First-principles data

[a collision-limit estimate on CCSD(T)//PBE0-D3(BJ)] gas-phase reaction Ti(SiH3)Cl3 → TiCl3 + SiH3 (remark: not checked against measurements): upper limit of log10 k∞ (k∞ in s⁻¹) at 200 °C = -1.0, upper limit of log10 k∞ (k∞ in s⁻¹) at 300 °C = 2.3, upper limit of log10 k∞ (k∞ in s⁻¹) at 400 °C = 4.6
[a collision-limit estimate on ωB97M-V//PBE0-D3(BJ)] the gas-phase reaction OsO → Os + O (remark: not checked against measurements; unsure, as CCSD(T) disagrees; spin-orbit coupling is treated only roughly; a ground state's spin is unsure): upper limit of log10 k∞ (k∞ in s⁻¹) at 200 °C = -35.5, upper limit of log10 k∞ (k∞ in s⁻¹) at 300 °C = -26.5, upper limit of log10 k∞ (k∞ in s⁻¹) at 400 °C = -20.2
[a collision-limit estimate on ωB97M(2)//PBE0-D3(BJ)] gas-phase reaction Nb(OtBu)5 → Nb(OtBu)4 + OtBu (remark: not checked against measurements): upper limit of log10 k∞ (k∞ in s⁻¹) at 200 °C = -20.0, upper limit of log10 k∞ (k∞ in s⁻¹) at 300 °C = -13.0, upper limit of log10 k∞ (k∞ in s⁻¹) at 400 °C = -8.0
[a collision-limit estimate on ωB97M-V//PBE0-D3(BJ)] the gas-phase reaction Ga(CF3)Cl2 → GaCl2 + CF3 (remark: not checked against measurements): upper limit of log10 k∞ (k∞ in s⁻¹) at 200 °C = -12.6, upper limit of log10 k∞ (k∞ in s⁻¹) at 300 °C = -7.2, upper limit of log10 k∞ (k∞ in s⁻¹) at 400 °C = -3.5